HSE06@PBE run on SnSiO₄ (P2₁, no. 4), +3.6% [100]/[010] shear strain finished: theoretical VBM–CBM gap = 4.20 eV
DFT-PBEsol run on Mo₂CuNiAl₈ (P4/mmm, no. 123), biaxially strained by -3.6% in the (100) plane finished: theoretical VBM–CBM gap = 0.00 eV